Computed values

Calculations on the migration of a substitutional Pt impurity atom into a neighboring V_Al in Al (space group Fm3̄m, no. 225) (hop length 2.83 Å, hop vector (0, 0.5, 0.5) in units of the lattice vectors a, b, c) with r²SCAN (remark: not checked against measurements) yield an activation barrier for the jump of 1.08 eV.
Calculations on MnP-type ZrTe (structure optimized with r2SCAN, axes chosen so that a > c > b) with PBEsol + Boltzmann transport with a constant mean free path (remark: not checked against measurements) yield a transverse orbital magnetoresistance Δρ/ρ at Bλ = 100 T nm (averaged over three axes) of 2.3 %, a transverse orbital magnetoresistance Δρ/ρ at Bλ = 1000 T nm (averaged over three axes) of 74 %, an orbital magnetoresistance with field parallel to current (average of three axes, B times mean free path = 100 T nm) of 1.1 % and an orbital magnetoresistance with field parallel to current (average of three axes, B times mean free path = 1000 T nm) of 27 %.